Formula; Symmetry; Case; Functional; E_form [eV]
Cr3 O8 P2; P21/c; neutral vacancy on the O sublattice, Wyckoff position 4e at (0.22, 0.67, 0.82), O-rich limit; r2SCAN+U; 4.39
C2 Si1 Ti4; Cmcm; neutral vacancy on the C sublattice, carbon chemical potential at its upper limit; r²SCAN; 2.52
O1 S3 Zn4; P-43m; neutral vacancy on the S sublattice, sulfur chemical potential at its upper limit; r²SCAN; 3.62
ordered Mg0.25Zn0.75Se; I-42m; neutral vacancy on the Mg sublattice, magnesium chemical potential at its upper limit; r²SCAN; 5.20
Ca6 Ir1 Sr1; C2/c; neutral vacancy on the Sr sublattice, strontium chemical potential at its upper limit; r²SCAN; 0.87
ThCr2Si2-type BaRu2As2; -; neutral vacancy on the As sublattice, arsenic chemical potential at its upper limit; r²SCAN; 4.61
monoclinic InTaO4; -; neutral vacancy on the In sublattice, indium chemical potential at its upper limit; r²SCAN; 9.46
Cd1 Mg1 P4 Si2; I-4; neutral vacancy on the P sublattice, phosphorus chemical potential at its upper limit; r²SCAN; 3.15
CaZn2Si2O7·H2O; Aea2; neutral vacancy on the H sublattice, hydrogen chemical potential at its upper limit; r²SCAN; 3.15
Sr6GaN5; P63/mcm; neutral N vacancy, site 6g at 0.72 0 0.25, N-rich; r²SCAN; 1.28
Mg3 O4 V1; Cmmm; neutral vacancy on the vanadium sublattice, vanadium chemical potential at its upper limit; r2SCAN+U; 1.21
Al1 In1 Mg1 Se4; I-4; neutral vacancy on the Se sublattice, selenium chemical potential at its upper limit; r2SCAN+rVV10; 2.92